Task: estimate the PBEsol result for CdZn4Te5 (I-4m2).
Answer: formation energy per atom -0.39 eV per atom